Calculated properties

KLaS2 (R-3m), +1.5% uniaxial strain along [1-100]
functional: PBEsol+D3
computed smallest direct gap: 2.646 eV

Sr4BaS5 (I4/mmm, No. 139)
functional: SevenNet-l3i5+D3(BJ) (machine-learned potential)
shear modulus (Hill average): 25.79 GPa
Young's modulus (Hill average): 65.80 GPa
elastic constant C11: 80.81 GPa
elastic constant C12: 44.82 GPa
elastic constant C13: 20.50 GPa
elastic constant C33: 107.0 GPa

In5GaP4As2 (P3m1)
functional: r2SCAN
hole mass (harmonic mean over directions): 0.131 m_e

Ba2MgAu (Amm2)
functional: r2SCAN+SOC
volume: 38 Å³/atom

Co2RhNi3Sc6 (Immm, No. 71)
functional: PBEsol
density of states within about 0.4 eV of the Fermi level: 0.652 states/eV per atom
shear modulus (Hill average): 46.04 GPa
Young's modulus (Hill average): 123.4 GPa
Poisson's ratio (Hill average): 0.340
longitudinal speed of sound in a polycrystal: 5.587 km/s
transverse speed of sound in a polycrystal: 2.751 km/s

CrTiSi3C5 (P3m1, No. 156), +1% biaxial strain in the (0001) plane
functional: LDA
volume: 11 Å³/atom

VPdS2 (P-6m2, No. 187)
functional: HSE06
remark: without LO-TO splitting
top optical phonon: 563 cm-1

GaAl3N4 (P-43m, No. 215), -0.75% biaxial strain in the (001) plane
functional: G0W0+BSE
refractive index at 589 nm with excitons: 2.239

PtNiSi (P42/mmc)
functional: PBEsol
density of states within about 0.2 eV of the Fermi level: 0.360 states/eV per atom
Drude plasma energy (mean over directions): 6.050 eV
Drude plasma energy (in the basal plane): 5.206 eV
Drude plasma energy (along c): 7.457 eV
resistivity times mean free path, ρλ (mean over directions): 10.91 10⁻¹⁶ Ω m²
resistivity times mean free path, ρλ (in the basal plane): 16.21 10⁻¹⁶ Ω m²

CuAgS2C2O6F6 (R3, No. 146)
functional: r2SCAN+rVV10
remark: doubtful: it includes the strain energy of another functional's geometry
energy of mixing from AgSCO3F3 and CuSCO3F3 in the R-3 structure: 2.069 meV/atom

Ti4Ta4CrMo (P-1, No. 2), -1.2% biaxial strain in the (001) plane
functional: HSE06
computed band gap: 0.0 eV

SrIn2I4 (C2/m, No. 12), -2.4% biaxial strain in the (010) plane, other dimensions held
functional: rVV10
remark: without LO-TO splitting
top optical phonon: 137 cm-1